DFT results

## Co$_3$Mn$_3$AsSbP (P$\bar{6}$)
DFT-LDA results
remark: doubtful: it includes the strain energy of another functional's geometry
enthalpy of mixing ΔH$_{mix}$ from the P$\bar{6}$2m end members Mn$_3$Co$_3$AsP$_2$ and Mn$_3$Co$_3$AsSb$_2$: -13.75 meV atom⁻¹